HSE06-D3(BJ)//r2SCAN+rVV10 predicts that the reaction Sn-O-H* + InMe3 → Sn-O-InMe2* + CH4 (next cycle's ligand exchange; following O-H* + SnCl4 → O-SnCl3* + HCl and then O-SnCl3* + H2O → O-SnCl2(OH)* + HCl and then O-SnCl2(OH)* + H2O → O-SnCl(OH)2* + HCl and then O-SnCl(OH)2* + H2O → O-Sn(OH)3* + HCl; the grafted Sn is bonded to one O and one OH of the surface) on α-cristobalite SiO2(101) with 4.9 single silanols per nm² (1.63 nm² cell) (remark: r2SCAN+rVV10 missed its lab check on barriers; other bonds change too; the starting surface has a lower form) has an energy barrier relative to the adsorbed reactants of 0.64 eV, a saddle-point energy relative to the reactant asymptote of -0.34 eV, an Ea,rev (from adsorbed products) of 1.51 eV and an effective activation barrier E_eff (maximum height of any state above any preceding state, desorption included) of 0.64 eV.